DFT results

Task: estimate the transition-state theory on rev-vdW-DF2//r2SCAN+rVV10 result for H2O adsorbed on a full inhibitor layer of 2,2,6,6-tetramethyl-3,5-heptanedione (enol) (bound by Hthd + OH* → C11H19O2* + H2O; 1.7 per nm²) on OH-terminated amorphous HfO₂ (6.7 OH nm⁻²) (10 Pa gas pressure, 1.19 nm² cell) (remark: r2SCAN+rVV10 missed its lab check on layers' densities and losses; one patch of a glass that a learned potential made).
Answer: log10 θeq of the intact molecule at 250 °C, neglecting reactions -3.4

Q: What does RPBE//r2SCAN+rVV10 give for the reaction Rh(acac)3 → Rh(acac)2* + acac* (Rh(acac)3 = tris(acetylacetonato)rhodium) on bare TiN(100) slab (1.78 nm² supercell) (remark: not checked against measurements)?
A: The ΔEr for forming the adsorbed products from the non-interacting reactants is -0.66 eV.

Task: estimate the transition-state theory on optB88-vdW//r2SCAN+rVV10 result for (cyclopentadienyl)tris(dimethylamido)hafnium adsorbed on SiO₂(101) (α-cristobalite, NH₂ coverage 4.9 nm⁻²) (1.63 nm² supercell) (remark: not checked against measurements; the slab has a lower form; the surface is metastable, as it has a lower form).
Answer: Arrhenius Ea for molecular desorption at 250 °C 0.96 eV, log10 k_des (k_des in s⁻¹) for desorption of the intact molecule at 150 °C 7.3, log10 k_des (k_des in s⁻¹) for desorption of the intact molecule at 250 °C 9.5, log10 k_des (k_des in s⁻¹) for desorption of the intact molecule at 350 °C 11.0 and log10 k_des (k_des in s⁻¹) for desorption of the intact molecule at 450 °C 12.0

Task: estimate the transition-state theory on r2SCAN+rVV10 result for bis(acetylacetonato)dioxomolybdenum adsorbed on a full inhibitor layer of (dimethylamino)trimethylsilane (bound by SiMe3(NMe2) → SiC5H14N* + ½ H2; 2.0 per nm²), less one molecule per cell, on clean W(110) (1.48 nm² supercell) (remark: not checked against measurements; with estimated vibrations).
Answer: Arrhenius Ea for molecular desorption at 250 °C 5.75 eV, log10(ν_des / s⁻¹) for desorption of the intact molecule at 250 °C 22.9, log10 k_des (k_des in s⁻¹) for desorption of the intact molecule at 150 °C -45.6, log10 k_des (k_des in s⁻¹) for desorption of the intact molecule at 250 °C -32.5 and log10 k_des (k_des in s⁻¹) for desorption of the intact molecule at 350 °C -23.6